Calculated properties

ordered Mg3As0.5P1.5 [R-3m, No. 166]
functional: PBE
remark: doubtful: it includes the strain energy of another functional's geometry
excess enthalpy over a mechanical mixture of Pn-3m Mg3P2 and Pn-3m Mg3As2: 1.019 meV/atom